Calculations on ion-pair dissociation of gaseous PdS into Pd⁺ and S⁻ by electron impact with ωB97M-V//ωB97X-D3(BJ) (remark: not checked against measurements; unsure, as CCSD(T) disagrees; includes a large, rough spin-orbit shift) yield a thermochemical threshold energy at 0 K of 8.47 eV.

Calculations on an O atom (bonded to 3 Zr at 2.04 to 2.22 Å; 0.7 Å into the amorphous ZrO2 from the interface) in a stack of amorphous ZrO2 on amorphous Al2O3 with HSE06 ΔSCF (remark: atoms' shifts narrowly missed their lab check; one small model of the interface) yield a core-level O 1s binding-energy shift (relative to the mean line inside the amorphous ZrO2) of -0.03 eV.

With ωB97M-V//r²SCAN+rVV10, we obtain for the reaction Cl* + H* → HCl(g) (recombinative desorption; both atoms leave one Si atom) with both atoms from the first of two neighbouring top atoms that aren't dimerised (SiH-Cl and SiH-H) on otherwise H-covered Si(001)-(2×1) with an in-plane strain of −3.0% (cell cross-section 2.22 nm² parallel to the surface) (remark: not checked against measurements) a reaction energy (to the separated products) of 2.45 eV, a reaction energy (to the adsorbed products, before desorption) of 2.24 eV and a desorption energy of the gaseous product of 0.21 eV.

Calculations on an Al atom (in C9H23Al2O2; bonded to 2 O and C, and to O of the surface) of the adsorbed product of the step O-SiMe3* + [AlMe2(OiPr)]2 → O-Al2Me3(OiPr)2* + SiMe4 (earlier: SiMe3(NMe2) binds at O-H and loses NMe2 as HNMe2) on α-cristobalite SiO<sub>2</sub>(101) slab with single (Q3) silanols at a coverage of 4.9 nm⁻² (adsorption density 0.61 nm⁻²) with r²SCAN ΔSCF on r²SCAN+rVV10 geometries (remark: not checked against measurements; the product may have lower forms) yield a core-level Al 2p3/2 binding-energy shift (relative to Al bonded to 2 O and 2 C in gaseous [AlMe2(OiPr)]2) of 0.67 eV, an initial-state part of the Al 2p3/2 shift (relative to Al bonded to 2 O and 2 C in gaseous [AlMe2(OiPr)]2) of 1.11 eV and a final-state (screening) part of the Al 2p3/2 shift (relative to Al bonded to 2 O and 2 C in gaseous [AlMe2(OiPr)]2) of -0.44 eV.

With LAK on r²SCAN geometries, we obtain for an In atom (neighbours O at 2.07, 2.07, 2.11, 2.22 and 2.27 Å; nearest metal Zn at 3.18 Å; 3.2 Å from the defect) at interstitial H (charge 0; as H on metal; nearest metals Zn at 1.7 Å, Zn at 1.7 Å, Ga at 2.8 Å, In at 3.1 Å and In at 3.2 Å) in amorphous InGaZnO4 (cooled at 3 K/ps) (remark: a learned potential made the glass; the structure isn't a minimum in HSE06; the isotropic part lacks core polarization; this form is never the stable one in HSE06) an isotropic ¹¹⁵In hyperfine coupling of -67.9 MHz, a principal ¹¹⁵In hyperfine value (smallest in size) of -65.4 MHz, a principal ¹¹⁵In hyperfine value (middle in size) of -67.9 MHz and a principal ¹¹⁵In hyperfine value (largest in size) of -70.5 MHz.

With HSE06 ΔSCF on r²SCAN+rVV10 geometries, we obtain for a surface Si atom (bonded to 3 N, and to O of the adsorbate; 2.3 Å below the adsorbate-free surface's top heavy atom) beside reacted benzaldehyde (inserted into a surface Si-N bond) on amorphous Si3N4 with 4.3 NH2 and 4.3 NH per nm² (coverage 0.86 per nm²) (remark: its lab check passed, but had no case like this; one small patch, and a learned potential made the glass; the surface is metastable, as it has a lower form; other products may be lower) a core-level Si 2p3/2 binding energy (from the vacuum level of the adsorbate-free surface, calibrated to one measured line) of 105.49 eV and a core-level Si 2p3/2 binding-energy shift (relative to the substrate's own line) of 0.22 eV.

With DD-PBE0, we obtain for O-site N in amorphous In-Ga mixed oxide ([In]:[Ga] = 3:1) (site: O, original bonds: O–In 2.06 Å, O–In 2.07 Å, O–In 2.10 Å) (remark: a learned potential made the glass; not checked against measurements, and a related check on crystals missed; one site in one model) a transition level below conduction band (+1/-1) of 0.38 eV and a transition level above valence band (+1/-1) of 2.61 eV.

Calculations on substitutional potassium on the aluminum site in sapphire (alumina) (defect charge -2, K in a relaxed off-site position, scattering by free carriers excluded, 1e20 defects per cm³) with HSE06 (partly with r²SCAN force constants) + T-matrix and Boltzmann transport (remark: the same calculation in r2SCAN missed its lab check on dopants that give free carriers; the defect's scattering is probably a little low) yield a mean phonon-defect scattering rate (2 THz) of 1.2 ns⁻¹, a mean phonon-defect scattering rate (3 THz) of 6.9 ns⁻¹, a mean phonon-defect scattering rate (4 THz) of 53 ns⁻¹, a mean phonon-defect scattering rate (6 THz) of 190 ns⁻¹, a mean phonon-defect scattering rate (8 THz) of 180 ns⁻¹ and a mean phonon-defect scattering rate (12 THz) of 240 ns⁻¹.

Calculations on acid hydrolysis of the Ga–As bond in the GaAs cluster model Ga(OH)<sub>2</sub>(H<sub>2</sub>O)-AsH<sub>2</sub> by aqueous H<sub>3</sub>O⁺ (no further explicit waters, etchant at 1 mol/L, hydrolysis) with ωB97M-V/SMD//B3LYP-D4 (remark: this method missed its lab check; includes the metal's uptake of water; the metal may hold too few waters; with so few waters the separated reactants lie too high, so the etchant seems too reactive) yield a Gibbs energy of the reactant complex relative to the separated reactants (25 °C) of -63.5 kJ/mol, a Gibbs energy of the first transition state relative to the separated reactants (H transfer, 25 °C) of 15.6 kJ/mol, a Gibbs energy of the intermediate relative to the separated reactants (with the bond whole and no new group other than water on the metal, 25 °C) of -36.4 kJ/mol, a Gibbs energy of the second transition state relative to the separated reactants (Ga-As breaks, 25 °C) of -32.0 kJ/mol and a Gibbs energy of the product complex relative to the separated reactants (25 °C) of -33.8 kJ/mol.

With r²SCAN, we obtain for ZrO<sub>2</sub> (polar orthorhombic Pca2₁) doped with Ba on 3.12% of the cation sublattice and charge-balanced by vacancies on 1.56% of O sites (one Zr<sub>31</sub>BaO<sub>63</sub> quasi-random supercell as a single-domain (001) film, equibiaxial strain of +2%, Voigt axes set with 1 on the long axis and 3 on the polarization vector counted from the fluorite structure) (remark: not checked against measurements) an elastic constant C11 of 185 GPa, an elastic constant C22 of 320 GPa, an elastic constant C33 of 324 GPa, an elastic constant C23 of 97 GPa, an elastic constant C13 of 49 GPa and an elastic constant C12 of 44 GPa.

With r²SCAN+rVV10, we obtain for CF<sub>2</sub> on the (0001) face of hydroxylated hexagonal La<sub>2</sub>O<sub>3</sub> with 10.0 OH/nm² (0.83 intact molecules per nm²) (remark: one of several forms of this termination; the surface is metastable, as it has a lower form; at best metastable, as a reacted form is lower in r2SCAN+rVV10; a bond of the surface opens) a net Bader charge on the adsorbate of -0.19 e and a vacuum level shift on adsorption of 0.52 eV.

With RPBE, we obtain for Al-site Mn at the symmetric tilt grain boundary with (101) boundary plane and [010] tilt axis in θ-CuAl<sub>2</sub> (solute coverage of one atom per 0.92 nm²) (remark: not checked against measurements; a lower structure of the clean boundary exists) a Rice-Wang change in the work of separation per solute atom (negative if embrittling) (solute at its most stable site on either fracture surface) of 0.12 eV.

Calculations on HCHO(ads) → CH<sub>2</sub>(ads) + O(ads) on the W(110) surface with RPBE//rev-vdW-DF2 yield an activation barrier from the adsorbed reactant of 0.32 eV and an energy of the transition state relative to the gas-phase reactant of -1.35 eV.

Calculations on P incorporated on the Si sublattice where Si-terminated CoSi<sub>2</sub>(111) meets N-terminated WC-type TaN(0001) in a coincidence lattice (1 solute per 0.86 nm², 7:12 surface unit cell match, twist angle 10.9°, TaN strain -2.2% and -2.2%) with RPBE (remark: not checked against measurements; an idealized interface, with no sites tried inside the TaN; a lower structure may exist; the clean interface may be only metastable) yield a segregation energy from a substitutional site in bulk CoSi2 (negative if bound) (most stable site) of -0.24 eV.

With RPBE ΔSCF on r²SCAN+rVV10 geometries, we obtain for a C atom (bonded to 3 H and C; 2.8 Å above the adsorbate-free surface's top heavy atom; one of 2 alike) of intact adsorbed tBuCOOH on bare TiN(100) (coverage 0.86 per nm²) (remark: not checked against measurements; at best metastable, as a reacted form is lower; the hole is probably overscreened in this small cell) a core-level C 1s binding-energy shift (relative to C bonded to 3 H and C in gaseous tBuCOOH, after adding the adsorbate-free surface's work function) of -2.21 eV.

Calculations on Si-doped GaAs (F-43m, 6.9×10²⁰ cm⁻³, 3.12% of As sites substituted) (regularly spaced neutral dopants, constrained to the pristine r2SCAN cell, no SO coupling) with TASK on r²SCAN geometries (remark: the same calculation in HSE06 missed its lab check) yield a computed change in the band gap (undoped host with as many holes in jellium) of 0.009 eV, a rise of the absorption edge (undoped host with as many holes in jellium) of 0.429 eV, an optical effective mass (undoped host with as many holes in jellium) of 0.402 m_e and a unscreened plasma energy (undoped host with as many holes in jellium) of 1.54 eV.